Calculated properties

[hybrid DFT (HSE06)] MgCd2Zn3Te6 [P3m1, #156]: average volume per atom = 31.8 Å³ per atom
[Stillinger-Weber (force field)] CdHg3Zn4Se8 [P3m1, #156], (10-10) in-plane biaxial strain of +0.8%: average volume per atom = 25.5 Å³ per atom
[revTPSS] Mg3AsCl3 [Pm, #6] (remark: doubtful: it includes the strain energy of another functional's geometry): enthalpy of formation = -1.34 eV/atom
[rSCAN] RhIn2 [Fm-3m, #225]: near-Fermi-level density of states (DOS, window half-width ≈ 0.2 eV) = 0.494 states/eV per atom, ⟨vF⟩ = 8.890 10⁵ m/s
[DFT (r2SCAN)] Hf2TaB6 [P6/mmm, #191]: bulk elastic modulus = 280 GPa
[DFT (r2SCAN)] In7AlSb8 [Pmm2, #25], -4.5% strain applied along the [001] axis (remark: doubtful: the cells may differ in a second way, such as a distortion that only some of them made, so their differences needn't come from the stated change): near-Fermi-level density of states (DOS, window half-width ≈ 0.4 eV) = 0.374 states/eV per atom, E(ε) − E(0) = 7.411 meV per atom, uniaxial tensile stress (negative in compression) = -3.679 GPa
[vdW-DF2] Y2ScAlO6 [C2/m, #12]: mh* (harmonic average over directions) = 1.177 m_0
[DFT (PBEsol)] InAuAs2 [C2/m, #12], (001) in-plane biaxial strain of +0.8%: near-Fermi-level density of states (DOS, window half-width ≈ 0.2 eV) = 0.245 states/eV per atom, ⟨vF⟩ = 9.091 10⁵ m/s, E(ε) − E(0) = 0.948 meV per atom, ⟨σ∥⟩ (tension positive) = 0.958 GPa
[DFT (r2SCAN)] Nb2B3 [Cmcm]: average volume per atom = 10.1 Å³ per atom
[r2SCAN+rVV10] WMo3S2Te6 [Imm2, #44], (010) in-plane biaxial strain of +1%: average electron effective mass = 0.60 m_0
[DFT (PBEsol)] La3Rh4Ge4 [Immm, #71], (001) in-plane biaxial strain of -3%: near-Fermi-level density of states (DOS, window half-width ≈ 0.4 eV) = 0.539 states/eV per atom, E(ε) − E(0) = 20.27 meV per atom, ⟨σ∥⟩ (tension positive) = -5.568 GPa
[DFT (PBEsol)] VRuCoNi [Pmmm, #47], keeping the VRuCoPt lattice: theoretical energy band gap = 0.00 eV